Simulation summary

Calculations on SiH4* → SiH3* + H* on Mo(110) already carrying 8.0 × 10¹⁴ O adatoms/cm² (supercell area of 1.12 nm²) with RPBE//rev-vdW-DF2 (remark: the layer rearranges into a higher form than its reference, and a lower one may exist; an adsorbed state may be short-lived; the top lies below the separated reactants or products) yield a reverse barrier referenced to the products adsorbed separately of -0.21 eV.